| Compound | System | Method | Remark | Nuclear quadrupole coupling constant C_Q of ¹⁷O [MHz] |
|---|---|---|---|---|
| a-InGaZnO$_4$ (low density, 5.53 g/cc) | O atom (bonded to 1 In, 1 Ga and 1 Zn at 1.82 to 2.26 Å), pristine, quenched model 2 | HSE06 on r²SCAN geometries | such values missed their lab check; a learned potential made the glass | 4.99 |